DFT results

r2SCAN gives the (110) surface of OsAl in Pm-3m (12.7 Å film) a mean nearest-neighbour distance of 2.581 Å, a slab thickness between the outermost nuclei of 10.64 Å and a shortest interatomic contact of 2.567 Å. HSE06 predicts that a (100) slab of HgS in Pmn21, #31 (film 9.6 angstroms in thickness) has a freestanding-film absorptance A(589 nm) of 2.935 % and a freestanding-film absorptance A(193 nm) of 14.53 %. HSE06 gives HAlTeO5 in C2/c, #15 an average volume per atom of 12 Å³ per atom. r2SCAN predicts that a neutral vacant Ba site (Va_Ba) in Ba2MgAl7 in P-4m2, #115 (supercell of 30 atoms) has a density of states N(E) averaged over approximately EF ± 0.4 eV of 0.328 states/eV per atom. rVV10 predicts that a neutral vacant Te site (Va_Te) (site 5 of 6) in BiSb2GaTe6 in Cm, #8 (30 atoms per supercell, pure elements as reference) has a formation energy of 1.2 eV. BLYP gives In in P63/m a density of states N(E) averaged over approximately EF ± 0.4 eV of 0.480 states/eV per atom. PBEsol gives RbLiSnF6 in P312, #149 a ΔHf of -2.8 eV atom⁻¹. BEEF-vdW gives a neutral vacant La site (Va_La) (8-fold site) in La3InSn3 in P-1, #2 (supercell of 28 atoms) a density of states N(E) averaged over approximately EF ± 0.4 eV of 0.727 states/eV per atom. MS-B86bl gives a neutral O interstitial (O_i) in Y2SbTe in R-3m, #166 (28 atoms per supercell, pure elements as reference) (remark: doubtful: it includes the strain energy of another functional's geometry) a formation energy of -3.4 eV. HISS predicts that a (10-10)-oriented film of Nb4V2C3 (thickness ≈ 9 Å, indexed as {11-20} in the underlying hexagonal cell, Hf substituted for the outermost Nb) has a calculated bandgap of 0.0 eV. HSE06 gives MgNi2IrO6 in R3 (remark: doubtful) a calculated max. energy gap near EF of 0.532 eV, a calculated electronic gap between occupied and empty levels of 0.532 eV and a maximum site-projected spin moment of 1.585 Bohr magnetons. optB88-vdW gives HfSn3S8 in Pm a calculated max. energy gap near EF of 0.290 eV and a calculated electronic gap between occupied and empty levels of 0.290 eV.